Calculated properties

When the etch step (*Si)3SiCl + MeOH(g) → (*Si)3Si(OCH3) + HCl(g) (MeOH replacing Cl) on (111) surface of silicon with every outermost atom terminated by a single chlorine atom (1.15 nm² surface cell) is calculated with HSE06-D3(BJ)//r2SCAN+rVV10 with a ωB97M-V cluster correction (remark: r2SCAN+rVV10 missed its lab check on barriers), the ΔE‡ relative to the adsorbed reactants is 1.71 eV, the transition-state energy minus the sum of the isolated reactant energies is 1.53 eV, the reverse barrier from the adsorbed products is 1.63 eV and the overall energy barrier (largest increase from any state to a subsequent one, including desorption) is 1.71 eV.
When the etch step (*O)3SiF + HCOOH(g) → (*O)2SiF(OCHO) + *OH (HCOOH breaking the Si-O back bond) on noncrystalline SiO2 surface with 4.1 OH per 100 Å² (Si site with initial bond lengths Si-F 1.59 Å and Si-O 1.60, 1.61, 1.63 Å, breaking the 1.63 Å bond, 1.45 nm² cell) is calculated with HSE06-D3(BJ)//r2SCAN+rVV10 with a CCSD(T) cluster correction (remark: r2SCAN+rVV10 missed its lab check on barriers; one patch of a glass that a learned potential made; one site of one small amorphous model; the reference surface relaxed to a lower form; the surface is metastable, as it has a lower form), the ΔE‡ relative to the adsorbed reactants is 1.36 eV, the transition-state energy minus the sum of the isolated reactant energies is 0.55 eV and the reverse barrier is 1.40 eV.
When the etch step (*Si)SiF3 + HF(g) + H2O(g) → *SiH + H2O(g) + SiF4(g) (HF breaking the last Si-Si back bond, with H2O as the proton's relay; once the site has reacted with 2 HF) on H-terminated Si0.5Ge0.5(100)-(2×1) with one H per dimer atom (1.22 nm² cell, at the silicon atom that initially has bonds of 1.58, 1.59 and 1.59 Å to fluorine and 2.33 Å to silicon and loses the 2.33 Å bond) is calculated with rev-vdW-DF2//r2SCAN+rVV10 (remark: r2SCAN+rVV10 missed its lab check on barriers; a higher saddle may lie on the way; one random arrangement of the alloy; the saddle covers only a later part of the step), the ΔE‡ relative to the adsorbed reactants is 1.34 eV and the transition-state energy minus the sum of the isolated reactant energies is 0.61 eV.
When the reaction InMe3 → C3H8In* + H* (by C-H scission, on the surface's metal atoms; InMe3 = trimethylindium) on clean TiN(100) (1.16 nm² supercell) is calculated with optB88-vdW//r2SCAN+rVV10 (remark: r2SCAN+rVV10 missed its lab check on barriers), the transition-state energy relative to the adsorbed state is 1.81 eV and the transition-state level, with the zero of energy at the separated reactants is 0.54 eV.
We ran HSE06-D3(BJ)//r2SCAN+rVV10 on the reaction MoOF4 → MoOF3* + F* on non-crystalline HfO2 with 6.7 surface OH groups per square nanometer (1.19 nm² supercell) (remark: r2SCAN+rVV10 missed its lab check on barriers; a higher saddle may lie on the way; includes a rearrangement of the surface; one patch of a glass that a learned potential made; other bonds change too; the adsorbed molecule has a nearly broken bond) and found that its transition-state energy relative to the adsorbed state is 0.74 eV.
When the reaction NH2* + EtSH → SEt* + NH3 (EtSH = ethanethiol) on amorphous Si3N4 with 4.3 NH2 and 4.3 NH per 100 Å² of surface (1.16 nm² supercell) is calculated with r2SCAN+rVV10 (remark: this method missed its lab check on barriers; its edge-sharing tetrahedra may be unusually reactive; one patch of a glass that a learned potential made; the slab has a lower form), the transition-state energy relative to the adsorbed state is 1.10 eV and the transition-state level, with the zero of energy at the separated reactants is 0.43 eV.
When the reaction SiH2Cl* + H* → SiH2* + HCl(g) (elimination from an adsorbed fragment; the group's Cl leaves with the other site's H, and its Si atom bonds to that site) at two neighbouring top atoms (C-SiH2Cl and C-H) on (000-1)-oriented 4H-SiC with an otherwise H-saturated surface (0.98 nm² supercell) is calculated with HSE06-D3(BJ)//r2SCAN+rVV10 with a CCSD(T) cluster correction (remark: not checked against measurements), the Ea is 3.11 eV and the reverse barrier from the adsorbed products is 0.45 eV.
When the reaction InCp → In* + C5H5* (InCp = (cyclopentadienyl)indium) on amorphous Al2O3 with 7.2 OH per nm² (1.11 nm² cell) is calculated with optB88-vdW//r2SCAN+rVV10 (remark: r2SCAN+rVV10 missed its lab check on barriers; a higher saddle may lie on the way; one patch of a glass that a learned potential made; other bonds change too; the adsorbed molecule has a nearly broken bond; the slab has a lower form), the transition-state energy relative to the adsorbed state is 1.02 eV.
When the reaction Ru(dmbd)(CO)3 → C9H9O3Ru* + H* (by C-H scission; Ru(dmbd)(CO)3 = tricarbonyl(2,3-dimethylbutadiene)ruthenium) on clean W(110) (1.13 nm² supercell) is calculated with rev-vdW-DF2//r2SCAN+rVV10 (remark: r2SCAN+rVV10 missed its lab check on barriers), the transition-state energy relative to the adsorbed state is 0.91 eV and the transition-state level, with the zero of energy at the separated reactants is -4.12 eV.
We ran r2SCAN+rVV10 on the reaction Ru(EtCp)(NC4H4) → Ru(NC4H4)* + EtCp* (Ru(EtCp)(NC4H4) = (ethylcyclopentadienyl)(pyrrolyl)ruthenium) on Cu2O(100) with bridging OH at an areal density of 5.6/nm², standing in for copper's native oxide (1.43 nm² supercell) (remark: this method missed its lab check on barriers) and found that its transition-state energy relative to the adsorbed state is 3.42 eV and its transition-state level, with the zero of energy at the separated reactants is 2.25 eV.
We ran HSE06-D3(BJ)//r2SCAN+rVV10 with a ωB97M-V cluster correction on the reaction Br* + H* → HBr(g) (recombinative desorption) at the two atoms of one dimer (Ge-Br and Ge-H) on otherwise hydrogen-terminated Ge(001) 2x1 surface (2.56 nm² surface cell) (remark: r2SCAN+rVV10 missed its lab check on barriers; the saddle may be that of another motion) and found that its activation energy Ea is 1.96 eV, its reverse barrier from the adsorbed products is 0.03 eV and its overall energy barrier including desorption (largest rise from any state to a later one) is 2.35 eV.
When the reaction SiH4(g) + H* → SiH3* + H2(g) (exchange with a surface group; the molecule's H atom bonds to the surface group's H atom, and the rest of the molecule stays on the surface) at a surface Al atom on H-passivated AlN(0001) (3/4 ML H, 1.00 nm² supercell) is calculated with ωB97M-V//r2SCAN+rVV10 (remark: not checked against measurements), the forward reaction barrier from the adsorbed state is 1.48 eV, the ΔE‡ measured from the infinitely separated reactants is 0.52 eV and the reverse barrier from the adsorbed products is 1.29 eV.
When the reaction OctPO3H2 → C8H18O3P* + H* (by C-H scission; OctPO3H2 = octylphosphonic acid) on clean Mo(110) (1.54 nm² supercell) is calculated with r2SCAN+rVV10 (remark: this method missed its lab check on barriers; crowded by its periodic images), the transition-state energy relative to the adsorbed state is 0.74 eV.
We ran RPBE//r2SCAN+rVV10 on the reaction Bi (adatom) + Ge (top layer) → Bi (top layer) + Ge (adatom) (an adatom's exchange into the top layer) on clean Si(001)-2×1 whose outermost atomic layer is Ge (2.36 nm² surface cell) (remark: not checked against measurements) and found that its activation energy Ea is 0.79 eV and its reverse barrier is 1.09 eV.